We ran DFT-PBEsol on PbCd2HgSe4 [I-42m, No. 121] and found that its hole mass (harmonic mean over directions) is 0.934 m_e, its shear modulus (Hill average) is 5.70 GPa, its Young's modulus (Hill average) is 16.44 GPa, its elastic constant C11 is 54.48 GPa, its elastic constant C12 is 42.19 GPa and its elastic constant C13 is 42.63 GPa. When Ca4GeSe5 [I4, No. 79] is calculated with DFT-PBEsol, the hole mass (harmonic mean over directions) is 0.517 m_e. When Cs4Te5Se [Cm, No. 8] is calculated with DFT-PBEsol, the hole mass (harmonic mean over directions) is 0.385 m_e and the energy of mixing from Cs2Te3 and Cs2Se3 in the Cmc21 structure is 24.84 meV/atom. When a sheet of WMo3Se4Te4 [Cm] (1 layer) is calculated with rVV10, the hole mass (harmonic mean over directions) is 0.764 m_e. We ran DFT-HSE06 on LuScV2O8 [I-4, No. 82] (remark: doubtful) and found that its hole mass (harmonic mean over directions) is 2.013 m_e. We ran EV93 on RbCl2F [P4/mmm] (remark: doubtful) and found that its hole mass (harmonic mean over directions) is 2.756 m_e. We ran TASK on Sr2HfTiO6 [I4/m, No. 87] (remark: doubtful) and found that its hole mass (harmonic mean over directions) is 1.725 m_e. When a free-standing 2D crystal of FeWO4Cl [P4/nmm, No. 129] (2 layers thick) is calculated with HISS (remark: not the ground state), the hole mass (harmonic mean over directions) is 4.228 m_e and the largest spin moment on one atom is 4.170 μB. We ran optB88-vdW on a free-standing 2D crystal of Au2BrI [P4_2cm, No. 101] (1 monolayer) and found that its hole mass (harmonic mean over directions) is 0.505 m_e. When Mg2ZnCd2HgTe6 [Cm, No. 8] is calculated with DFT-PBEsol, the hole mass (harmonic mean over directions) is 0.236 m_e and the energy of mixing from Mg3Cd2HgTe6 and Zn3Cd2HgTe6 in the Cm structure is 3.809 meV/atom. We ran DFT-PBEsol on Zr2MoW3O16 [P1, No. 1] (remark: doubtful) and found that its hole mass (harmonic mean over directions) is 2.192 m_e. We ran HLE17 on HfSn2PtSe8 [Cm, No. 8] and found that its hole mass (harmonic mean over directions) is 0.514 m_e.